| Crystal | Space group | Method | Remark | CBM effective mass [mₑ] |
|---|---|---|---|---|
| KNaNb2O6 | R3m | mBEEF | - | 1.19 |
| GaAl2B2P5 | R3m | GGA-PBEsol | - | 0.40 |
| CaRb2BrClI2 | No. 71 | r²SCAN | - | 0.35 |
| Zn2HgSeTe2 | No. 156 | TASK | - | 0.10 |
| Na2AgAsTe4 | I-4 | r²SCAN | doubtful | 0.93 |
| Al4TeS3 | No. 8 | HSE06+D3(BJ) | doubtful | 0.52 |
| Li5KF6 | No. 12 | r²SCAN | - | 0.75 |
| HfLa2MgO6 | No. 146 | mBEEF | - | 4.09 |
| BeCu2Cl4 | I-42m | GFN1-xTB (tight binding) | - | 0.39 |
| CsBeAs | P4/nmm | HSE | - | 0.25 |
| GaCdAsSe | No. 160 | HSE | - | 0.06 |
| Sr4Te2Br3Cl | Cm | HSE06+D3(BJ) | doubtful | 0.46 |